We ran PBEsol+DMFT on a neutral Mg-on-Cu antisite defect (MgCu) (6-fold site) in magnesium copper oxide MgCu2O4 (Imma) (28-atom host supercell) and found that its largest screened d-shell local moment in the paramagnetic phase is 0.639 μ_B and its largest unscreened (instantaneous) d-shell local moment is 1.002 μ_B.